compound & symmetry & system & theory & remark & result \\
\hline
LiAuCuIn & F-43m & neutral Au-on-In antisite, 32-atom cell, from the pure elements & SevenNet-l3i5 (machine-learned potential) & - & defect formation energy -0.03 eV \\
La$_3$Pb$_7$ (100) surface & Cmmm & 7.1 Å film & DFT-PBE & - & work function 3.63 eV \\
HfSn3O8 & Cmmm & neutral H interstitial, 24-atom cell & DFT-PBE & - & largest shift of a host atom 0.332 Å \\
Y$_3$Sc$_3$FeSb$_2$ & Amm2 & - & AM05 & - & density of states within about 0.4 eV of the Fermi level 1.016 states/eV per atom \\
Sn2GeSb6S3Te9 & Cm & - & r2SCAN+rVV10+SOC & doubtful: it includes the strain energy of another functional's geometry & energy of mixing from GeSb2STe3 and SnSb2STe3 in the R3m structure -0.315 meV/atom \\
Sc$_5$InN$_6$ (100) surface & C2/m & 14.3 Å film & HSE03 & - & ionization potential 3.77 eV \\
WMoS$_3$Se & Cm & atomically thin sheet, 1 layer & PET-OMat-S+D3(BJ) (machine-learned potential) & - & cleavage energy 0.52 J/m² \\
AlYO$_3$ & P3m1 & N$_\text{O}$ (next to 1 Al), 16.7% N & DFT-PBE & - & lattice constant a 3.316 Å; lattice constant c 6.891 Å; mean distance from the doped site to its nearest neighbour 1.858 Å; change in volume per atom 3.448 % \\